Calculated properties

Calculations on rutile SnO2 (P42/mnm, #136) (4 GPa) with GGA-PBEsol yield a relative change in volume ΔV/V_0 of -2.011 %.
Calculations on Cd2TeSe (P-4m2, #115) with RPBE (remark: doubtful: it includes the strain energy of another functional's geometry) yield an energy of mixing ΔE_mix (reference states: CdTe and CdSe, both in space group F-43m) of 12.88 meV/atom.
With MACE-MPA-0 (machine-learned potential), we obtain for PdCuSn2 (P-3m1, #164) a C44 of 35.71 GPa, a Poisson's ratio (Voigt–Reuss–Hill average) of 0.375, a longitudinal wave velocity of the polycrystalline aggregate of 3.629 km/s, an aggregate shear-wave velocity V_S of 1.622 km/s and a Debye temperature from elastic constants of 200.4 K.
Calculations on TiAg2Al (P4mm) with r²SCAN yield an electron-phonon resistivity at 300 K of 16.6 micro-ohm cm.
Calculations on AlB2-type HfB2 with r²SCAN yield a N(E) within ~0.4 eV of E_F of 0.087 states/eV per atom.
Calculations on galena (PbS) (Fm-3m, #225) with B3LYP yield a theoretical bandgap of 1.47 eV. Measurements on it find a band gap of 0.41 eV (cubic, 298 K).
With PET-OMAD-S (machine-learned potential), we obtain for ScB2C2 (P4/mbm) (remark: without LO-TO splitting) a highest-frequency Γ mode without LO–TO splitting of 1412 cm⁻¹.
With r²SCAN, we obtain for perovskite CaNiH3 an E_form of -0.52 eV atom⁻¹.
Calculations on SnSi7 (P-4m2, #115) with LDA yield a volume per atom of 21.1 Å3/atom.
With AM05, we obtain for AgIn3 (P-3m1, #164) a N(E) within ~0.2 eV of E_F of 0.440 states/eV per atom and an average v_F of 10.54 10⁵ m/s.
With r²SCAN, we obtain for CaCuSe2 (P4/mmm, #123) (remark: doubtful) a N(E) within ~0.2 eV of E_F of 0.270 states/eV per atom.
With Vashishta (force field), we obtain for InP (uniaxial [001] strain of -0.75%) an energy relative to the unstrained structure of 0.269 meV/atom and a σ (uniaxial, tension positive) of -0.451 GPa.